First-principles data

compound, symmetry, system, functional, remark, result
CuZnGe2O6, "R3, no. 146", fixed CuZnSn2O6 cell, PBE, -, spin polarisation near the Fermi level -96.82 %
high-temperature hexagonal CsCuCl3, -, -, PBE, -, spin polarisation near the Fermi level -98.53 %
Sr3Ru2SnO9, "P4/mmm, no. 123", under biaxial strain of -1% in the (110) plane, PBE, -, spin polarisation near the Fermi level -18.06 %; highest spin moment of any atom 1.401 μ_B; E_strained − E_unstrained 2.636 meV/atom; mean in-plane normal stress in the tension-positive convention -3.048 GPa
magnetite (Fe3O4), "Fd-3m, no. 227", -, PBE+U, "doubtful: the average over energy may be far from the value at the Fermi level itself, and can even change the other way", spin polarisation near the Fermi level -48.10 %
HfNb2VO8, "Cmmm, no. 65", uniaxial strain ε = +1.6% along [001], PBE, -, spin polarisation near the Fermi level 69.78 %; highest spin moment of any atom 1.666 μ_B
SrLi9Co2, "P6/mmm, no. 191", -, PBEsol, -, spin polarisation near the Fermi level -40.87 %; highest spin moment of any atom 1.312 μ_B
Co2CuIn, "P3m1, no. 156", -, PBE, doubtful, spin polarisation near the Fermi level -51.32 %
Ba2CeMoSe6, "P4/mmm, no. 123", -, LAK, doubtful, spin polarisation near the Fermi level 68.35 %; highest spin moment of any atom 1.855 μ_B
CeAuSn, "P6_3mc, no. 186", uniaxial strain ε = +2% along [0001], PBEsol, -, spin polarisation near the Fermi level 93.47 %; highest spin moment of any atom 0.865 μ_B; E_strained − E_unstrained 1.843 meV/atom; stress along the uniaxial loading direction (positive for tension) 1.092 GPa
HfTaV2S8, "P2/m, no. 10", -, PBE, -, spin polarisation near the Fermi level 47.44 %; highest spin moment of any atom 1.049 μ_B
WReS4, "P-6m2, no. 187", at p = 1 GPa, rVV10, -, spin polarisation near the Fermi level 21.17 %; highest spin moment of any atom 0.332 μ_B
CePdAs, "P6_3/mmc, no. 194", -, PBEsol, -, spin polarisation near the Fermi level 89.09 %; highest spin moment of any atom 0.811 μ_B
Mn2Sb, "P4/nmm, no. 129", FM spin arrangement, PBEsol, doubtful, spin polarisation near the Fermi level -29.16 %
Cr5Te8, "C2/m, no. 12", under biaxial strain of +2% in the (001) plane, LDA, -, spin polarisation near the Fermi level 18.06 %; highest spin moment of any atom 2.644 μ_B; E_strained − E_unstrained 5.903 meV/atom; mean in-plane normal stress in the tension-positive convention 2.056 GPa
V2W2Se7Te, "P3m1, no. 156", -, LDA, doubtful: the smearing may have much effect on the result, spin polarisation near the Fermi level -8.87 %; highest spin moment of any atom 0.490 μ_B
ScCr5Sn2C2, I4/mmm, -, PBE, -, spin polarisation near the Fermi level -62.66 %; highest spin moment of any atom 1.917 μ_B